At the transition-state theory on rev-vdW-DF2//r2SCAN+rVV10 (no better than guessing on published processes) level, the initial uptake of bis(ethylcyclopentadienyl)ruthenium after the inhibitor aniline (100 Pa; a layer with a one-molecule gap in each cell wherever it stays) on bare Co(0001) versus methylated amorphous SiO2 (a model of SiOCH), with 2.8 Si-CH3 and 1.4 OH per nm² (precursor at 10 Pa) (remark: this method missed its lab check on sticking probabilities; first steps on ideal surfaces, not a film's selectivity; one patch of a glass that a learned potential made; the slab may have a lower form; this approach missed its lab check on selectivity; uptake on Co(0001) may be too high; uptake on SiOCH is rough) shows a log10 of the uptake rate on Co(0001) over that on SiOCH (250 °C) of 17.7 and a log10 of the uptake rate on Co(0001) over that on SiOCH (350 °C) of 14.6.